Calculated properties

Within ωB97M-V//ωB97X-D3(BJ), gaseous SbH2(NHtBu) (name: (tert-butylamido)dihydridoantimony) (remark: the ion is at best metastable) is found to have a contribution of antimony 5p atomic orbitals to the molecular orbital holding the excess electron in the relaxed anion of 59 %, a contribution of nitrogen 2p atomic orbitals to the molecular orbital holding the excess electron in the relaxed anion of 20 %, a contribution of hydrogen 1s atomic orbitals to the molecular orbital holding the excess electron in the relaxed anion of 10 %, an excess-electron orbital weight outside the occupied free-atom shells (relaxed anion) of 5 % and an RMS radius of the excess-electron orbital in the relaxed anion of 2.3 Å.